Simulation summary

We ran DFT-r2SCAN on YZr3 (Cmcm) and found that its K_0 is 78 GPa.
When Cu3PtO6 (R3) is calculated with DFT-r2SCAN, the K_0 is 204 GPa.